[DFT-PBEsol] hexagonal zirconium nitride (space group P63/mmc): N(E) within ~0.2 eV of EF = 0.343 states/eV per atom, average electron speed at the Fermi level = 5.690 10⁵ m/s